First-principles data

Within optB86b-vdW, a bilayer of MoSiGeN4 (N-Si-N-Mo-N-Ge-N from the bottom) on WSi2N4 in AbBcBbA AcCbCcA stacking (stacking sequence read from the bottom up, capital letters denote anions, lattice-matched by strain) (remark: not checked against measurements) is found to have an energy relative to AbBcBbA BaAcAaB stacking of 80.50 meV per unit cell, an interlayer distance between facing atomic planes of 3.463 Å and a Δφ (electrostatic potential in vacuum, above minus below) of -566.4 mV.
Within ωB97M-V/SMD//B3LYP-D4, the aqueous cleavage of the Si-As bond of SiH2(OH)-AsH2 (a cluster model of arsenic-doped silicon) by water (helped by NH3) (3 further explicit waters, etchant at 1 mol/L, associative path) (remark: this method missed its lab check) is found to have a gas-phase electronic contribution to the activation free energy at 25 °C of 23.0 kJ mol⁻¹, a continuum solvation component of the Gibbs free energy barrier at 25 °C of -24.5 kJ mol⁻¹, a ZPE correction to the activation free energy at 25 °C of 2.8 kJ mol⁻¹, a thermal enthalpy term in the activation free energy at 25 °C of -1.2 kJ mol⁻¹ and a −TΔ‡S (25 °C) of 52.9 kJ mol⁻¹.
H loss from Ta(CH3)3Cl2* to give Ta(CH2)(CH3)2Cl2* and H* on the Si-terminated (10-12) facet of TaSi2 already carrying 7.9 Cl adatoms per nm² (slab cell with a surface area of 1.53 nm²) was studied in harmonic transition-state theory on rev-vdW-DF2 (remark: this method missed its lab check on clean surfaces' barriers; the surface itself rearranges; the layer rearranges into a lower form than its reference; counts from the reactant's rearranged layer; the top may be too high, as its layer is in a higher form than the reactant's; may include a further rebuilding of the surface; may be too fast, as any rise to the separated fragments isn't counted), where its log10 of the forward rate constant in s⁻¹ at 200 °C equals -11.4, its log10 of the forward rate constant in s⁻¹ at 300 °C equals -7.4 and its log10 of the forward rate constant in s⁻¹ at 400 °C equals -4.6.
Within r2SCAN+rVV10, the band of the Hf-Cl stretch of Cl bonded to Hf (mixed with the wag of NH2 bonded to Si; the higher in wavenumber of 2 such; 2 modes per cell) at the reacting site after the step N-H* + HfCl4 → N-HfCl3* + HCl on β-Si3N4(10-10) with 4.5 NH2 and 4.5 NH per nm² (1.3 nm² cell) (remark: not checked against measurements; the product may have lower forms; less sure, as it couples to atoms that were held) is found to have an IR intensity per cell from the dynamic dipole normal to the surface of 38 km/mol.
Within ωB97M-V//ωB97X-D3(BJ), an intermediate of the gas-phase ligand exchange CuI + Al(CH3)2Cl → CuCl + Al(CH3)2I (singlet, with both the old and the new bonds) (remark: not checked against measurements) is found to have a ΔH_298 with respect to the isolated reactants of -142.0 kJ mol⁻¹.
the reaction HCl* → Cl* + H* on Si-terminated NiSi2(111) precovered with 9.5 Cl per nm² (slab cell with a surface area of 1.15 nm²) was studied in harmonic transition-state theory on RPBE//rev-vdW-DF2 (remark: the surface itself rearranges; the layer rearranges into a higher form than its reference, and a lower one may exist), where its log10 of the forward rate constant in s⁻¹ at 200 °C equals -8.4, its log10 of the forward rate constant in s⁻¹ at 300 °C equals -4.9, its log10 of the forward rate constant in s⁻¹ at 400 °C equals -2.5, its base-10 logarithm of the per-site reverse rate constant in s⁻¹ at 300 °C and unit coverages equals 2.9 and its log10 γ (reaction probability per gas-phase collision with the surface, no blocking by the layer, 300 °C) equals -19.4.
Within LC-ωPBE-D3(BJ)/SMD//B3LYP-D4 with no outer waters, the displacement of 3 H2O from [Zn(H2O)6]²⁺(aq) by C5H10NO2S⁻(aq) to form [Zn(C5H10NO2S)(H2O)3]⁺(aq) (ligand, in any protonation state: L-methioninate) (remark: the same calculation in ωB97M-V/SMD missed its lab check; the method's mean absolute error on like measurements is 10.4 log units) is found to have a lg K for complex formation at 25 °C of 17.6.
Within r2SCAN with semicore states, an O atom (bonded to 3 In and 1 Ga at 1.94 to 2.29 Å) in amorphous In-Ga-Zn-O (In:Ga:Zn = 10:1:1) (defect-free quenched configuration #5) (remark: such values missed their lab check; a learned potential made the glass) is found to have a ¹⁷O NMR quadrupolar coupling parameter C_Q of 4.89 MHz.
Within harmonic transition-state theory on rev-vdW-DF2, the reaction CH3CH2I* → CH2CH2I* + H* on Mo(110) precovered with 3.6 PF3 per nm² (1.12 nm² cell) (remark: this method missed its lab check on clean surfaces' barriers; any barrier to entering the layer is left out; the saddle is mainly another motion than the bond's breaking; further bonds break past the saddle) is found to have a log10 γ (reaction probability per gas-phase collision with the surface, no blocking by the layer, 300 °C) of 0.0.
Within r2SCAN meta-GGA, an O atom (bonded to 3 Ga; 3.72 Å from the defect) at an O vacancy holding one H (charge +1; as H on metal; the missing O was bonded to 3 Ga; nearest metals Ga at 1.9 Å, Ga at 2.1 Å, Ga at 2.4 Å, Ga at 3.4 Å and Ga at 3.6 Å) in amorphous In-Ga oxide (In:Ga = 1:5) (remark: such values missed their lab check; a learned potential made the glass; includes a lasting rearrangement of the glass) is found to have a ¹⁷O NMR quadrupolar coupling parameter C_Q of 7.06 MHz and an EFG tensor asymmetry of 0.49.
Within r2SCAN meta-GGA, a Ga atom (bonded to 4 O; 3.39 Å from the defect) at an O vacancy (charge 0; the missing O was bonded to 2 Ga and 1 Zn; nearest metals Ga at 1.4 Å, Zn at 1.9 Å, Ga at 2.0 Å, Ga at 3.3 Å and Ga at 3.4 Å) in a-Ga-Zn-O (cation ratio Ga:Zn = 1:1) (remark: such values missed their lab check; a learned potential made the glass) is found to have a NQCC C_Q for Ga-71 of -12.0 MHz and an EFG tensor asymmetry of 0.88.
The reaction H2(g) + CH3* → H* + CH4(g) (exchange with a surface group; the molecule's H atom bonds to the surface group's C atom, and the rest of the molecule stays on the surface) at a surface In atom on otherwise clean InAs(110) (a neighbouring As bears H, 1.57 nm² cell) was studied in transition-state theory on r2SCAN+rVV10 (remark: not checked against measurements), where its log rate (base 10, s⁻¹ per free site) with the gas at 1 Torr as the initial state, at 400 °C equals -5.6, its log rate (base 10, s⁻¹ per free site) with the gas at 1 Torr as the initial state, at 550 °C equals -4.0 and its log rate (base 10, s⁻¹ per free site) with the gas at 1 Torr as the initial state, at 700 °C equals -2.9.
the vapour-phase ligand metathesis SiH2F2 + SiH4 → 2 SiH3F was studied in PBE0-D3(BJ)//ωB97X-D3(BJ) (remark: not checked against measurements), where its enthalpy of reaction at 298 K equals 27.7 kJ mol⁻¹.
Ga-site Ta in ordered Ga0.25Al0.75P (space group #215) (ordered compound, μ_i set to the pure elements) was studied in HSE06 hybrid DFT (remark: a hybrid suits this metal reservoir poorly; not checked against measurements), where its midgap formation energy equals 2.16 eV, its equilibrium charge state for a mid-gap Fermi level equals 1 e, its formation energy at the VBM for charge state +2 equals 0.42 eV, its formation energy at the VBM for charge state +1 equals 1.01 eV and its formation energy at the VBM for charge state 0 equals 2.25 eV.
the reaction Ir(CH2CHCHCH2)(Cp)* → Ir(CH2CHCHCH2)* + (Cp)* on Ir(211) precovered with 5.5 H per nm² (slab cell with a surface area of 1.82 nm²) was studied in r2SCAN+rVV10//rev-vdW-DF2 (remark: the same calculation in rev-vdW-DF2 missed its lab check on clean surfaces' barriers; the barrier may be far too high, as the path may not begin at the reactant's lowest pose; DFT didn't follow the whole path), where its reaction barrier measured from the adsorbed reactant equals 1.57 eV and its E_TS relative to the gas-phase reactant equals -2.29 eV.
A C atom (in CH3; bonded to 3 H, and to C of the surface) of reacted AlMe2Cl (split into CH2AlCl (on C), CH3 (on C) and H (on C)) on bare diamond(100), with symmetric dimers (2×1) (coverage 0.99 per nm²) was studied in r2SCAN+rVV10 (remark: other products may be lower), where its d_min(C–H) equals 1.09 Å, its C-H bond length (max) equals 1.10 Å, its adsorbate–surface C–C bond length equals 1.52 Å and its height h above the top non-H atom of the adsorbate-free slab equals 1.5 Å.
An In atom (neighbours O at 2.06, 2.13, 2.14, 2.19, 2.26 and 2.53 Å; nearest metal Ga at 3.07 Å; 4.97 Å from the defect) at an O vacancy with one H 4.0 Å away (charge 0; as H on metal; the missing O was bonded to 2 In and 2 Ga; the metals nearest to the vacant site are In at 1.7 Å, Zn at 1.8 Å, Ga at 2.2 Å, Ga at 3.2 Å and Ga at 3.6 Å) in amorphous In-Ga-Zn-O (In:Ga:Zn = 2:3:1) was studied in HSE06 on r2SCAN geometries (remark: a learned potential made the glass; it may ionize in a larger cell; this form is never the stable one in HSE06), where its s-orbital spin population in the atom's PAW sphere equals 0.003 electrons, its on-site p spin magnetisation within the PAW radius equals 0.001 electrons and its on-site d spin population (PAW sphere) equals 0.000 electrons.
a shorted capacitor of polar (Pca21) ZrO2 (001) between Si-ended NiSi2(001) electrodes (8 cation planes thick, fluorite-type NiSi2 strained to fit the film, abrupt single-domain model, polarization counted from cubic fluorite) was studied in r2SCAN+rVV10 (remark: this method missed its lab check; the electrode is strained by up to 5.8%; an electrode reconstructed; includes any change in the interface's bonding), where its change in electron barrier height on polarisation reversal (pointing away from the electrode minus towards it) equals 0.10 eV and its eff. screening length equals 0.008 Å.
Within DFT (PBEsol), Ga-site Pb in indium gallium zinc oxide (space group #160) (ordered structure, +1 charge state) (remark: its small supercell probably lowers the symmetry) is found to have a Pb–O distance to the 4 nearest O neighbors of 2.09 Å, a force constant k of the Pb–O stretch (4 nearest O atoms) of 11.5 eV/Å², a 5th shortest Pb–O interatomic distance of 2.10 Å and a Pb–O stretching force constant for the 5th nearest O atom of 10.8 eV/Å².
Within PBEsol on r2SCAN geometries, Sb diffusion by exchange with a vacancy in niobium diboride (space group #191) (occupying the Nb lattice site, associated with a missing Nb atom) (remark: not checked against measurements; activation energies built on it missed their lab check) is found to have an E_m in the (001) plane of 5.50 eV, an upper bound on the migration barrier for three-dimensional diffusion of 8.18 eV and a highest transition-state energy among the impurity hops, referenced to the ground-state impurity–vacancy complex of 1.78 eV.
Within r2SCAN on r2SCAN+rVV10 geometries, the reaction Al-O + NH3 → Al-NH2 + H-O of one molecule with one Al-O bond in Al3O3N in the amorphous state (at one 1.78 Å bond picked for a low transition state and for a low product, with the attacked Al bonded to 4 O and 1 N, and the leaving O to 3 Al at angles of 131° and 134° to the bond) (remark: the same calculation in r2SCAN+rVV10 missed its lab check on reaction energies; a learned potential made the glass; other bonds change too; the search is unsure in glasses with a metal; the attacked bond doesn't fully break) is found to have an energy of reaction from the separated gas molecule and glass, negative when energetically favored of 0.36 eV.
Within DFT-LDA, a stack of α-In2Se3 (fourfold side up), α-In2Se3 (fourfold side down) and α-In2Se3 (fourfold side down) (bottom to top) in AcBbA CaAbC BcCaB stacking (sites labeled bottom to top, uppercase for anions and lowercase for cations) (remark: not checked against measurements; rough, as the gap is nearly or fully closed) is found to have an average electrostatic potential at the atoms of layer 2 relative to those of layer 1 (layers numbered from the bottom) of 176.4 mV and an average electrostatic potential at the atoms of layer 3 relative to those of layer 2 (layers numbered from the bottom) of -872.9 mV.
Al-site Mg next to O-site F in corundum (alumina) (charge -1, spin 1/2, about C1 symmetry, nucleus: O with 4 Al at 1.85 to 2.02 Å, 2.02 Å from the atom with the most spin) was studied in HSE06 hybrid DFT (remark: this charge is never the stable one), where its ¹⁷O A-tensor eigenvalue of smallest magnitude equals -84.1 MHz, its oxygen-17 hyperfine interaction tensor eigenvalue with the middle absolute value equals -84.3 MHz, its ¹⁷O principal hyperfine coupling constant (largest in magnitude) equals -101 MHz and its core spin-polarisation contribution to A_iso(¹⁷O) equals 2.64 MHz.
Within ωB97X-D3(BJ), the gas-phase ligand exchange TaH3(CH3O)2 + SiH4 → TaH4(CH3O) + SiH3OCH3 is found to have a r(Ta–H) for the bond formed in the first product of 1.75 Å, a Mayer bond index for the Ta-H bond formed in the first product of 0.97, a Hirshfeld charge of Ta in the first product of 0.60 e, a length of the newly formed Si–O bond in the second product of 1.65 Å, a Mayer bond order of the new Si-O bond in the second product of 1.13 and a Hirshfeld (stockholder) charge on the second product's Si atom of 0.38 e.